First-principles data

According to PET-MAD-S 1.6 (machine-learned potential), tetragonal BaCu2S2 (+0.75% axial strain in the [110] direction) has a min. optical phonon freq. at Γ (imag. as negative) of 73.78 cm⁻¹.
At the HSE06 hybrid DFT level, Sc5PSe4 (space group I4/m) (pressurized to 8 GPa) shows an average DOS within approximately ±0.2 eV of the Fermi level of 0.324 states/eV per atom.
At the HSE06 hybrid DFT level, Re3Ge (space group Pm-3n) shows a ΔEf of 0.49 eV atom⁻¹.
At the DFT (PBEsol) level, IrCo5Ni (space group Cmmm) (under biaxial strain of +2% in the (100) plane) shows a distance from Co to its farthest first-shell neighbor of 2.587 angstrom and a strain along the (100) plane normal of -2.276 %.